Within harmonic transition-state theory on r2SCAN+rVV10//rev-vdW-DF2, the reaction Ti(N(CH3)2)3Cp(NH)* → Ti(HN(CH3)2)(N(CH3)2)2CpN* on N/Ti-terminated TiN(100) (remark: the same calculation in rev-vdW-DF2 missed its lab check on barriers; only an estimate, as no saddle converged; further bonds break past the saddle) is found to have a log10(k_1/s⁻¹), forward step, T = 200 °C of 2.7, a log10(k_1/s⁻¹), forward step, T = 300 °C of 4.7, a log10(k_1/s⁻¹), forward step, T = 400 °C of 6.1 and a log10 of the reverse rate constant in s⁻¹ at 300 °C of 4.3.

Within harmonic transition-state theory on optB88-vdW//rev-vdW-DF2, the reaction MoH2Cp2* + O* → MoH2(Cp)* + cyclo[CH(O)CHCHCHCH]* on Mo(321) precovered with 10.8 O per nm² (supercell area of 1.67 nm²) (remark: the same calculation in rev-vdW-DF2 missed its lab check on clean surfaces' barriers; an adsorbate's ring lies on the surface, and has nearly left its metal; an adsorbed state may be short-lived; it may split as it lands; the barrier may be far too high, as the path may not begin at the reactant's lowest pose; the layer rearranges into a higher form than its reference, and a lower one may exist; the barrier may be too low, as DFT didn't follow the whole path; DFT didn't follow the whole path; may be too fast, as any rise to the separated fragments isn't counted) is found to have a log10 of the forward reaction rate per site in s⁻¹ at unit coverages and 200 °C of -17.8, a log10 of the forward reaction rate per site in s⁻¹ at unit coverages and 300 °C of -12.5 and a log10 of the forward reaction rate per site in s⁻¹ at unit coverages and 400 °C of -8.8.

the surface reaction HfNI3_ads → HfNI2_ads + I_ads on HfN(100), Hf/N termination was studied in harmonic transition-state theory on optB88-vdW//rev-vdW-DF2 (remark: the same calculation in rev-vdW-DF2 missed its lab check on barriers; the saddle has no imaginary mode on a rigid slab), where its log10(k_1/s⁻¹), forward step, T = 200 °C equals 9.2, its log10(k_1/s⁻¹), forward step, T = 300 °C equals 9.8, its log10(k_1/s⁻¹), forward step, T = 400 °C equals 10.2 and its common logarithm of the rate constant of the back reaction in s⁻¹ per site, at 300 °C and unit coverages equals 11.1.

*CH3CH(CH3)OH → *CH3CH(CH3)O + *H on C2H5*-precovered Ru(0001), 4.9 C2H5* nm⁻² (supercell area of 1.02 nm²) was studied in harmonic transition-state theory on optB88-vdW//rev-vdW-DF2 (remark: the same calculation in rev-vdW-DF2 missed its lab check on clean surfaces' barriers; the layer has a lower arrangement that the search missed; the search may have missed a lower arrangement of the layer; may be too fast, as any rise to the separated fragments isn't counted), where its log10(k_1/s⁻¹), forward step, T = 200 °C equals 7.8, its log10(k_1/s⁻¹), forward step, T = 300 °C equals 8.6 and its log10(k_1/s⁻¹), forward step, T = 400 °C equals 9.3.

Within harmonic transition-state theory on r2SCAN+rVV10//rev-vdW-DF2, the reaction AlH2(Cp)* → AlH(Cp)* + H* on Al-terminated NiAl(100) (remark: the same calculation in rev-vdW-DF2 missed its lab check on barriers; an adsorbate's ring lies on the surface, and has nearly left its metal) is found to have a log10(k_1/s⁻¹), forward step, T = 200 °C of 6.2, a log10(k_1/s⁻¹), forward step, T = 300 °C of 7.5, a log10(k_1/s⁻¹), forward step, T = 400 °C of 8.4 and a common logarithm of the rate constant of the back reaction in s⁻¹ per site, at 300 °C and unit coverages of 7.0.

Within harmonic transition-state theory on rev-vdW-DF2, the splitting of surface-bound SiH3N(C(CH3)(NCH(CH3)2))(CH(CH3)2) into surface-bound SiH3 and N,N'-diisopropylacetamidinate fragments on the Si-terminated (111) face of NiSi2 (iPr-amd: N,N'-diisopropylacetamidinate) (remark: this method missed its lab check on barriers; a lower, chelated state may have been missed) is found to have a log10(k_1/s⁻¹), forward step, T = 200 °C of 7.5, a log10(k_1/s⁻¹), forward step, T = 300 °C of 8.1 and a log10(k_1/s⁻¹), forward step, T = 400 °C of 8.5.

Within harmonic transition-state theory on rev-vdW-DF2, the reaction Al(CH3CH(CH2)CH3)2(Me-amd)* → Al(CH3CH(CH2)CH3)(Me-amd)* + CH3CH(CH2)CH3* on Al-terminated Ni2Al3(10-11) (Me-amd: N,N'-dimethylacetamidinate) (remark: this method missed its lab check on barriers; the barrier may be too low, as DFT didn't follow the whole path) is found to have a log10(k_1/s⁻¹), forward step, T = 200 °C of 8.3, a log10(k_1/s⁻¹), forward step, T = 300 °C of 9.0, a log10(k_1/s⁻¹), forward step, T = 400 °C of 9.6, a common logarithm of the rate constant of the back reaction in s⁻¹ per site, at 300 °C and unit coverages of -0.8 and a common logarithm of the reaction probability per molecule striking the surface from the gas at 300 °C of 0.0.

Within harmonic transition-state theory on r2SCAN+rVV10//rev-vdW-DF2, the reaction Ti(N(CH3)2)2Cl2* → Ti(CH3NCH2)(N(CH3)2)Cl2* + H* on Si-terminated C49-TiSi2(021) (axes a < c < b) (remark: the same calculation in rev-vdW-DF2 missed its lab check on barriers; the barrier may be too low, as DFT didn't follow the whole path) is found to have a log10(k_1/s⁻¹), forward step, T = 200 °C of 5.9, a log10(k_1/s⁻¹), forward step, T = 300 °C of 7.1, a log10(k_1/s⁻¹), forward step, T = 400 °C of 7.9, a common logarithm of the rate constant of the back reaction in s⁻¹ per site, at 300 °C and unit coverages of 3.6 and a common logarithm of the reaction probability per molecule striking the surface from the gas at 300 °C of 0.0.

Ni(CH2CHCH2)2* scission to Ni(CH2CHCH2)(CH2CCH2)* + H* over Ni-terminated δ-phase Ni2Si (100) (lattice axes b < a < c) carrying 8.6 preadsorbed SiCl per nm² (supercell area of 1.05 nm²) was studied in harmonic transition-state theory on rev-vdW-DF2 (remark: this method missed its lab check on clean surfaces' barriers; the layer has a lower arrangement that the search missed; the surface itself rearranges; the layer rearranges into a higher form than its reference, and a lower one may exist; the barrier may be too low, as DFT didn't follow the whole path), where its log10(k_1/s⁻¹), forward step, T = 200 °C equals -37.4, its log10(k_1/s⁻¹), forward step, T = 300 °C equals -29.0, its log10(k_1/s⁻¹), forward step, T = 400 °C equals -23.1 and its log10 of the reactive sticking coefficient at 300 °C, neglecting site blocking by the layer equals -41.8.

Within harmonic transition-state theory on r2SCAN+rVV10//rev-vdW-DF2, the reaction Rh(acac)(cod)* → Rh(cod)* + acac* on Rh(111) precovered with 15.9 Zn per nm² (1.57 nm² cell, acac: acetylacetonate, cod: 1,5-cyclooctadiene) (remark: the same calculation in rev-vdW-DF2 missed its lab check on clean surfaces' barriers; the slab's lower magnetic state isn't used; may be too fast, as any rise to the separated fragments isn't counted) is found to have a log10(k_1/s⁻¹), forward step, T = 200 °C of 12.9, a log10(k_1/s⁻¹), forward step, T = 300 °C of 13.0, a log10(k_1/s⁻¹), forward step, T = 400 °C of 13.1 and a common logarithm of the reaction probability per molecule striking the surface from the gas at 300 °C of 0.0.

Within harmonic transition-state theory on r2SCAN+rVV10//rev-vdW-DF2, the reaction CHOH* → COH* + H* on Ir(100) (remark: the same calculation in rev-vdW-DF2 missed its lab check on barriers) is found to have a log10(k_1/s⁻¹), forward step, T = 200 °C of 8.5, a log10(k_1/s⁻¹), forward step, T = 300 °C of 9.3, a log10(k_1/s⁻¹), forward step, T = 400 °C of 9.9 and a common logarithm of the rate constant of the back reaction in s⁻¹ per site, at 300 °C and unit coverages of 1.3.

Within harmonic transition-state theory on rev-vdW-DF2, the step Zr(C2H5)I3* + H* -> ZrI3* + C2H6* over Al-terminated D0₂₃ ZrAl3(110) (remark: this method missed its lab check on barriers) is found to have a log10 of the forward reaction rate per site in s⁻¹ at unit coverages and 200 °C of 5.4, a log10 of the forward reaction rate per site in s⁻¹ at unit coverages and 300 °C of 6.8, a log10 of the forward reaction rate per site in s⁻¹ at unit coverages and 400 °C of 7.8 and a common logarithm of the rate constant of the back reaction in s⁻¹ per site, at 300 °C and unit coverages of 5.6.

Within harmonic transition-state theory on optB88-vdW//rev-vdW-DF2, CH3CH(ads) → CH3(ads) + CH(ads) on Al/Cu-terminated θ CuAl2(101) (remark: the same calculation in rev-vdW-DF2 missed its lab check on barriers; the surface itself rearranges) is found to have a log10(k_1/s⁻¹), forward step, T = 200 °C of -3.5, a log10(k_1/s⁻¹), forward step, T = 300 °C of -0.7, a log10(k_1/s⁻¹), forward step, T = 400 °C of 1.3 and a common logarithm of the rate constant of the back reaction in s⁻¹ per site, at 300 °C and unit coverages of -1.0.

Within harmonic transition-state theory on rev-vdW-DF2, the surface reaction ZrF4* + SiCl3* → ZrF3* + SiCl3F* on the Si-terminated ZrSi2(021) surface (axes c < a < b) (remark: this method missed its lab check on barriers; further bonds break past the saddle) is found to have a log10 of the forward reaction rate per site in s⁻¹ at unit coverages and 200 °C of 1.3, a log10 of the forward reaction rate per site in s⁻¹ at unit coverages and 300 °C of 3.4, a log10 of the forward reaction rate per site in s⁻¹ at unit coverages and 400 °C of 4.9 and a common logarithm of the rate constant of the back reaction in s⁻¹ per site, at 300 °C and unit coverages of 10.3.

the reaction Si2H6* + F* → SiH3SiH2* + HF* on Si-terminated IrSi(011) (axes b < a < c) precovered with 5.1 F per nm² (supercell area of 1.57 nm²) was studied in harmonic transition-state theory on RPBE//rev-vdW-DF2 (remark: an adsorbed state may be short-lived; it may split as it lands; the surface itself rearranges; the layer rearranges into a higher form than its reference, and a lower one may exist; the barrier may be too high, as the path starts above the reactants' lowest state; the saddle has no imaginary mode on a rigid slab; DFT didn't follow the whole path), where its log10 of the forward reaction rate per site in s⁻¹ at unit coverages and 200 °C equals 2.4, its log10 of the forward reaction rate per site in s⁻¹ at unit coverages and 300 °C equals 4.2 and its log10 of the forward reaction rate per site in s⁻¹ at unit coverages and 400 °C equals 5.4.

the reaction WOF4* → WF4* + O* on Si-terminated tetragonal WSi2(112) precovered with 3.2 N(CH3)2 per nm² (1.24 nm² cell) was studied in harmonic transition-state theory on optB88-vdW//rev-vdW-DF2 (remark: the same calculation in rev-vdW-DF2 missed its lab check on clean surfaces' barriers; the barrier may be too high, as the path starts above the reactants' lowest state; the surface itself rearranges; a lower path, on which other bonds change too, may exist; only an estimate, as no saddle converged; may be too fast, as any rise to the separated fragments isn't counted; further bonds break past the saddle), where its log10(k_1/s⁻¹), forward step, T = 200 °C equals 1.8, its log10(k_1/s⁻¹), forward step, T = 300 °C equals 3.4 and its log10(k_1/s⁻¹), forward step, T = 400 °C equals 4.5.

Within harmonic transition-state theory on rev-vdW-DF2, the surface reaction HCO_ads → CO_ads + H_ads on RuAl(110), Al/Ru termination (remark: this method missed its lab check on barriers) is found to have a log10(k_1/s⁻¹), forward step, T = 200 °C of 8.9, a log10(k_1/s⁻¹), forward step, T = 300 °C of 9.7, a log10(k_1/s⁻¹), forward step, T = 400 °C of 10.3 and a common logarithm of the rate constant of the back reaction in s⁻¹ per site, at 300 °C and unit coverages of 0.0.

the surface reaction Si2H6* → SiH3SiH2* + H* over NiSi(111) (Ni/Si termination) at an iPr-dad coverage of 0.6 per nm² (1.54 nm² cell, iPr-dad: 1,4-diisopropyl-1,4-diazabutadiene) was studied in harmonic transition-state theory on rev-vdW-DF2 (remark: this method missed its lab check on clean surfaces' barriers; an adsorbed state may be short-lived), where its log10(k_1/s⁻¹), forward step, T = 200 °C equals 12.9, its log10(k_1/s⁻¹), forward step, T = 300 °C equals 12.9 and its log10(k_1/s⁻¹), forward step, T = 400 °C equals 13.0.

Within harmonic transition-state theory on optB88-vdW//rev-vdW-DF2, the reaction HfCpCl2* → HfCpCl* + Cl* on Si-terminated HfSi(210) (axes b < c < a) (remark: the same calculation in rev-vdW-DF2 missed its lab check on barriers) is found to have a log10(k_1/s⁻¹), forward step, T = 200 °C of 5.8, a log10(k_1/s⁻¹), forward step, T = 300 °C of 7.0 and a log10(k_1/s⁻¹), forward step, T = 400 °C of 7.8.

the reaction Ti(CH3)2(Cp)* → Ti(CH3)2* + (Cp)* on Si-terminated TiSi(210) (axes b < c < a) was studied in harmonic transition-state theory on rev-vdW-DF2 (remark: this method missed its lab check on barriers; DFT didn't follow the whole path), where its log10(k_1/s⁻¹), forward step, T = 200 °C equals 1.0, its log10(k_1/s⁻¹), forward step, T = 300 °C equals 3.4, its log10(k_1/s⁻¹), forward step, T = 400 °C equals 5.0 and its common logarithm of the rate constant of the back reaction in s⁻¹ per site, at 300 °C and unit coverages equals 6.1.

Within harmonic transition-state theory on rev-vdW-DF2, SiH2I2(ads) → SiHI2(ads) + H(ads) on Si-terminated PtSi(011), axes b < a < c, at an F precoverage of 10.1 nm⁻² (supercell area of 1.58 nm²) (remark: this method missed its lab check on clean surfaces' barriers; the surface itself rearranges; the layer rearranges into a lower form than its reference; an adsorbed state may be short-lived; it may split as it lands; the layer has a lower arrangement that the search missed; counts from the reactant's rearranged layer; the top may be too high, as its layer is in a higher form than the reactant's; may include a further rebuilding of the surface) is found to have a log10(k_1/s⁻¹), forward step, T = 200 °C of 8.8, a log10(k_1/s⁻¹), forward step, T = 300 °C of 9.3 and a log10(k_1/s⁻¹), forward step, T = 400 °C of 9.6.

cleavage of SiH2I2* into SiHI2* and H* on CsCl-structured RuSi(110) with Ru/Si termination and 5.1 preadsorbed I per nm² (supercell area of 0.97 nm²) was studied in harmonic transition-state theory on optB88-vdW//rev-vdW-DF2 (remark: the same calculation in rev-vdW-DF2 missed its lab check on clean surfaces' barriers), where its log10(k_1/s⁻¹), forward step, T = 200 °C equals 5.5, its log10(k_1/s⁻¹), forward step, T = 300 °C equals 6.8, its log10(k_1/s⁻¹), forward step, T = 400 °C equals 7.7 and its log10 of the reactive sticking coefficient at 300 °C, neglecting site blocking by the layer equals -5.7.

the reaction MoH2(cyclo[CCHCHCHCH])(Cp)* → MoH2(Cp)* + cyclo[CCHCHCHCH]* on Si-terminated hexagonal MoSi2(10-11) was studied in harmonic transition-state theory on RPBE//rev-vdW-DF2, where its log10(k_1/s⁻¹), forward step, T = 200 °C equals 11.0, its log10(k_1/s⁻¹), forward step, T = 300 °C equals 11.3, its log10(k_1/s⁻¹), forward step, T = 400 °C equals 11.6 and its common logarithm of the rate constant of the back reaction in s⁻¹ per site, at 300 °C and unit coverages equals 4.9.

Within harmonic transition-state theory on rev-vdW-DF2, the reaction Co(tmeda)Cl2* → Co(tmeda)Cl* + Cl* on Si-terminated CoSi2(111) (tmeda: tetramethylethylenediamine) (remark: this method missed its lab check on barriers) is found to have a log10(k_1/s⁻¹), forward step, T = 200 °C of 11.7, a log10(k_1/s⁻¹), forward step, T = 300 °C of 11.8, a log10(k_1/s⁻¹), forward step, T = 400 °C of 12.0, a common logarithm of the rate constant of the back reaction in s⁻¹ per site, at 300 °C and unit coverages of 7.5 and a common logarithm of the reaction probability per molecule striking the surface from the gas at 300 °C of 0.0.